With r2SCAN+rVV10, we obtain for KFeF4 (potassium tetrafluoroferrate(III)) (space group Cmcm, No. 63) an E_f of -2.85 eV/atom. Calculations on LiBeBO3 (space group P6_3/m, No. 176) with DFT (r2SCAN) yield an E_f of -2.64 eV/atom.